DFT results

| Crystal | Case | Theory | Remark | Result |
|---|---|---|---|---|
| one Si atom on free-standing graphene with a four-atom hole (one C and its three neighbours) | at the maximum of the minimum-energy path through the sheet | r2SCAN+rVV10 | bonds of the sheet break open; within the noise | 3rd highest normal-mode wavenumber of the guest with the substrate frozen, imaginary modes negative -78 1/cm |
| one N atom on suspended graphene containing a double vacancy with its 4 rim C atoms replaced by O | landing-site geometry | r2SCAN+rVV10 | - | frozen-sheet ν̃_harm of the highest guest mode 924 1/cm; 2nd highest harmonic vibrational frequency of the guest (sheet fixed) 641 1/cm; 3rd highest harmonic wavenumber of the guest with the sheet frozen 415 1/cm |